{"formula": "tetragonal SnCaS₂", "sg": "P4/mmm, #123", "xc": "PBEsol", "lowest ω_opt(Γ) (< 0 if imaginary) [cm⁻¹]": 67.86}
{"formula": "Y5Nb2O12", "sg": "C2/m", "xc": "MACE-MPA-0 (machine-learned potential)", "lowest ω_opt(Γ) (< 0 if imaginary) [cm⁻¹]": 78.41}